DFT results

crystal, space group, case, method, remark, result
(110) ScNiSn surface, No. 216, film thickness 6.5 Å, mBEEF, doubtful: it includes the strain energy of another functional's geometry, E_surf 1.42 J/m²
BeCd2SeTe2, I-4m2, "(100) surface, 6.4 Å film", DFT-HSE06, -, E_surf 0.32 J/m²
Ir₃Pt, No. 123, -, DFT-HSE06, doubtful: it includes the strain energy of another functional's geometry, formation enthalpy 0.05 eV/atom
Si6CGe5, Pm, "neutral Ge vacancy (site 5 of 5), 24-atom cell, from the pure elements", rev-vdW-DF2, -, ΔEf 1.91 eV